Calculated properties

Ta4SnC2Se [P-6m2], -1.5% [1-100] uniaxial strain
functional: PET-MAD-S 1.6 (machine-learned potential)
E_strain: 1.470 meV atom⁻¹
uniaxial normal stress (compression negative): -2.278 GPa